tantalum metal (space group Im3̄m, cubic), one nitrogen atom captured by a single vacancy, vacancies in thermal equilibrium, NH₃ and H₂ partial pressures of 1 bar each, neglecting compound formation | DFT (r2SCAN) (remark: not checked against measurements) | log10 of the equilibrium concentration of dissolved N in atoms per host atom at 100 °C -3.9
elemental silver (space group Fm3̄m, cubic), N in an interstitial position (Nᵢ), NH₃ and H₂ partial pressures of 1 bar each, compound formation neglected | PBEsol on rescaled r²SCAN geometries (remark: the same calculation in r2SCAN missed its lab check on heats of solution) | log10 of the equilibrium concentration of dissolved N in atoms per host atom at 100 °C -50.0 | log10 of the equilibrium concentration of dissolved N in atoms per host atom at 400 °C -27.0 | log10 of the equilibrium concentration of dissolved N in atoms per host atom at 800 °C -16.1